Calculated properties

BiHfTe, atomically thin sheet, bilayer, parallel stacking, Te over Te | r2SCAN+D3(BJ) (remark: doubtful) | work function Φ: 4.66 eV
CNbSe2Ta, atomically thin sheet, two monolayers stacked with a 180° twist, selenium above carbon | rev-vdW-DF2 (remark: doubtful) | work function Φ: 5.21 eV
Co2AsTe2, sheet, two layers, parallel, Te over Co | HISS+SOC (remark: doubtful) | work function Φ: 5.28 eV
NiTe, sheet, two layers, turned 180°, Te over Ni | r2SCAN+D3(BJ) | work function Φ: 4.72 eV
zinc metastannate, atomically thin sheet, 180°-twisted bilayer with O directly above non-interfacial O | DFT (LDA) | work function Φ: 5.60 eV